First-principles data

crystal  space group  method  average electron effective mass [m_e]
Ag2MgSiTe4  I-42m  r2SCAN+rVV10  0.19
Rb2LuScS4  P-3m1  r2SCAN+rVV10  0.89
orthorhombic samarium chromite  -  r2SCAN+U  1.20
Ba3O(CO4)  I4/mcm  r2SCAN  0.78
HgRuF5  C2/c  r2SCAN+rVV10  1.70
KLYF  P21/c  r2SCAN  0.68
LiIn2S3I  Cm  r2SCAN+rVV10  0.30
La2HgO2S2  P42/nmc  r2SCAN  0.43
SrNpTiO6  P-31c  r2SCAN  15.00
Ca3SbAs  Pmmn  r2SCAN+rVV10  0.50
silver monofluoride  P-6m2  r2SCAN  0.40
CaPb2SnBr8  P2/m  r2SCAN+rVV10  0.78